Computed values

[HISS] Ti2GaN (No. 194), substitutional lead impurity at the titanium site, site fraction 1/16: density of states within about 0.4 eV of the Fermi level = 0.300 states/eV per atom
[DFT (PBEsol)] FeN2 (No. 58), substitutional oxygen impurity at the nitrogen site, site fraction 1/16: density of states within about 0.4 eV of the Fermi level = 0.764 states/eV per atom